Within SOGGA, Li3NbS2Se2 [Cmm2] is found to have a m$_e$* of 1.68 m0.

Zn$_3$Mg$_3$S$_4$Se$_2$ [P3m1] was studied in PBEsol, where its m$_e$* equals 0.18 m0.

Within GAM, zircon-type HfSiO$_4$ (under uniaxial strain of +0.5% in the [001] direction) (remark: doubtful) is found to have a m$_e$* of 3.53 m0.

ZrO2 [Pca21] (+3% shear strain between [010] and [100]) was studied in r2SCAN (remark: doubtful), where its m$_e$* equals 1.87 m0.